Simulation summary

r²SCAN gives LaPd5P (No. 123) a states at the Fermi level per eV per atom of its element (La 5d) of 0.30, a states at the Fermi level per eV per atom of its element (La 4f) of 0.030, a states at the Fermi level per eV per atom of its element (Pd 4d) of 0.20 and a states at the Fermi level per eV per atom of its element (P 3p) of 0.55. r²SCAN predicts that Sc4GaO (Cmcm) has a states at the Fermi level per eV per atom of its element (Sc 3d) of 0.85, a states at the Fermi level per eV per atom of its element (Ga 4s) of 0.011, a states at the Fermi level per eV per atom of its element (Ga 4p) of 0.083 and a states at the Fermi level per eV per atom of its element (O 2p) of 0.049. r²SCAN predicts that LiRhPdIn (F-43m) has a states at the Fermi level per eV per atom of its element (Rh 4d) of 0.47, a states at the Fermi level per eV per atom of its element (Pd 4d) of 0.14, a states at the Fermi level per eV per atom of its element (In 5s) of 0.055 and a states at the Fermi level per eV per atom of its element (In 5p) of 0.25. r²SCAN predicts that Ti2Fe2Ir2InGa (P-4m2) has a states at the Fermi level per eV per atom of its element (Ti 3d) of 0.29, a states at the Fermi level per eV per atom of its element (Fe 3d) of 0.55, a states at the Fermi level per eV per atom of its element (Ir 5d) of 0.25, a states at the Fermi level per eV per atom of its element (In 5s) of 0.014, a states at the Fermi level per eV per atom of its element (In 5p) of 0.15 and a states at the Fermi level per eV per atom of its element (Ga 4s) of 0.016. r²SCAN gives ScRh4ZnIn2 (No. 123) a states at the Fermi level per eV per atom of its element (Sc 3d) of 0.16, a states at the Fermi level per eV per atom of its element (Rh 4d) of 0.19, a states at the Fermi level per eV per atom of its element (Zn 3d) of 0.010, a states at the Fermi level per eV per atom of its element (In 5s) of 0.024 and a states at the Fermi level per eV per atom of its element (In 5p) of 0.12. r²SCAN gives Pd9AuSb2 (No. 123) a states at the Fermi level per eV per atom of its element (Pd 4d) of 0.46, a states at the Fermi level per eV per atom of its element (Au 5d) of 0.21, a states at the Fermi level per eV per atom of its element (Sb 5s) of 0.060 and a states at the Fermi level per eV per atom of its element (Sb 5p) of 0.20. r²SCAN predicts that Mg2Rh4InSn (No. 123) has a states at the Fermi level per eV per atom of its element (Rh 4d) of 0.24, a states at the Fermi level per eV per atom of its element (In 5s) of 0.032, a states at the Fermi level per eV per atom of its element (In 5p) of 0.13, a states at the Fermi level per eV per atom of its element (Sn 5s) of 0.025 and a states at the Fermi level per eV per atom of its element (Sn 5p) of 0.15. r²SCAN gives YbRu3B2 (No. 191) a states at the Fermi level per eV per atom of its element (Yb 5d) of 0.21, a states at the Fermi level per eV per atom of its element (Yb 4f) of 1.87, a states at the Fermi level per eV per atom of its element (Ru 4d) of 1.13 and a states at the Fermi level per eV per atom of its element (B 2p) of 0.13. r²SCAN predicts that Y3Ag2Ga (P4/mmm) has a states at the Fermi level per eV per atom of its element (Y 4d) of 0.74, a states at the Fermi level per eV per atom of its element (Ag 4d) of 0.052, a states at the Fermi level per eV per atom of its element (Ga 4s) of 0.027 and a states at the Fermi level per eV per atom of its element (Ga 4p) of 0.29. r²SCAN predicts that Y3MgRh2 (P4/mmm) has a states at the Fermi level per eV per atom of its element (Y 4d) of 0.55 and a states at the Fermi level per eV per atom of its element (Rh 4d) of 0.48. r²SCAN predicts that Y3Ir2PtIn2Sn (Amm2) has a states at the Fermi level per eV per atom of its element (Sn 5p) of 0.63. r²SCAN predicts that Sr2PtZn (No. 11) has a states at the Fermi level per eV per atom of its element (Sr 4d) of 0.62, a states at the Fermi level per eV per atom of its element (Pt 5d) of 0.17 and a states at the Fermi level per eV per atom of its element (Zn 3d) of 0.007.